Computed values

perovskite (BaTiO3)_8 containing 2 substitutional Ca at Ba positions, constant-strain, single-domain values at 0 K for one stress-free quasirandom P4mm structure, pseudocubic axes ordered a ≤ b ≤ c by r2SCAN+rVV10 with PBEsol's Born charges and ε∞ (remark: this method missed its lab check; the perovskite cell's tilts and polarity may come from its cation order; a very soft mode makes the permittivity uncertain along one axis; the cell is polar, so this may be a frozen ferroelectric's response) => average static dielectric constant 590, static dielectric constant ε0 in the a direction 870, static relative permittivity along the b axis 870, c-axis static dielectric constant 26.7
hydrogen interstitial (H_i) in amorphous Ga-Zn oxide with Ga:Zn = 1:2, q = -1, H–Zn = 1.61 and 1.67 Å, nearest O at 2.40 Å from H by DFT-r2SCAN (remark: a learned potential made the glass; this method's wavenumbers just missed their lab check) => wavenumber of the stiffest harmonic H mode 1616 cm⁻¹, Bader charge of the hydrogen atom -0.39 e